{"formula": "InGa3Al2N6", "sg": "Pm", "case": "+1% uniaxial strain along [010]", "xc": "HSE06@PBE", "theoretical smallest direct gap [eV]": 2.699}
{"formula": "HfTi2Se6", "case": "freestanding sheet, +2.4% uniaxial strain in its plane, at right angles to a shortest lattice vector", "xc": "HSEsol", "remark": "doubtful: the step to a band edge, which was taken from another method's bands, may not hold here", "theoretical smallest direct gap [eV]": 0.685}
{"formula": "GaAs", "sg": "F-43m", "case": "on the lattice of GaP", "xc": "HSE03", "theoretical smallest direct gap [eV]": 2.282, "observed": "unstrained GaAs (cubic, F-43m): band gap 1.4 eV (298 K)"}
{"formula": "WMo2S6", "case": "freestanding sheet, +1.6% biaxial strain in its plane", "xc": "GFN1-xTB (tight binding)", "theoretical smallest direct gap [eV]": 1.432}
{"formula": "NaLi2CuO2", "sg": "I4mm", "case": "+3% biaxial strain in the (001) plane", "xc": "GGA-PBE", "theoretical smallest direct gap [eV]": 2.841}
{"formula": "K3Cl2I", "sg": "P-6m2", "case": "on the lattice of Tl3Cl2I", "xc": "HSE06@PBE", "theoretical smallest direct gap [eV]": 4.266}
{"formula": "In2GeSiO7", "sg": "Cm", "case": "+0.75% uniaxial strain along [100]", "xc": "PBE+D3(BJ)", "theoretical smallest direct gap [eV]": 2.446}
{"formula": "LaTaO4", "sg": "I-4m2", "case": "+1% uniaxial strain along [110]", "xc": "HSE06@PBE", "theoretical smallest direct gap [eV]": 4.766}